- (0 1 0)-oriented CaAuIn2 surface (Cmcm), 10.8 Å thick film: vdW-DF-cx (remark: doubtful: it includes the strain energy of another functional's geometry) specific surface energy 0.9 J m-2
- (0 1 0)-oriented WRu6Al5 surface (Cmmm), 19.0 Å thick film: hybrid DFT (HSE06) average DOS within approximately ±0.2 eV of the Fermi level 0.304 states/eV per atom
- BaInSnH (P3m1), In-site Ga (Ga_In), x_Ga = 25%: hybrid DFT (HSE06) theoretical largest energy gap near the Fermi level 0.695 eV, theoretical energy gap between occupied and unoccupied states 0.695 eV
- Hf2TiS5Se (Cm), two-dimensional structure, 2-layer: HISS VBM depth below vacuum 6.9 eV
- (1 1 0)-oriented Ti4CoZn3 surface (P4/mmm), 10.7 Å thick film: DFT (PBEsol) net spin moment 0.2 Bohr magnetons per atom
- (1 1 0)-oriented Co3Ga2 surface (P4/mmm), 7.9 Å thick film: DFT (PBEsol) net spin moment 0.5 Bohr magnetons per atom
- ScSCl (Pmmn), two-dimensional structure, 2-layer: HSE06+D3 VBM depth below vacuum 7.4 eV
- Ca2ZnNSb (P21/m): DFT (PBEsol) (remark: doubtful: the gap is so narrow that the bands may be crossed or inverted) theoretical band gap E_g 0.1 eV
- Pd2CuAl3 (P-3m1), neutral antisite Pd on the Cu sublattice (Pd_Cu), 36-site supercell: N12 average DOS within approximately ±0.4 eV of the Fermi level 0.236 states/eV per atom
- (1 1 1)-oriented Ti3Te surface (Pm-3m), 9.4 Å thick film: DFT (r2SCAN) average DOS within approximately ±0.2 eV of the Fermi level 1.085 states/eV per atom
- (1 0 0)-oriented CaAg2Ga2 surface (P4/nmm), 4.3 Å thick film: DFT (r2SCAN) (remark: doubtful) average DOS within approximately ±0.2 eV of the Fermi level 0.617 states/eV per atom
- AgGaTe2 (R3m), (11-20) surface, 6.7 Å film: DFT (r2SCAN) mean NN distance 2.601 Å, slab thickness between the outermost nuclei 5.370 Å, shortest interatomic distance 2.502 Å